Simulation summary

Q: What does WC give for PdSnTe2 [R-3m]?
A: The energy of formation is -0.25 eV/atom.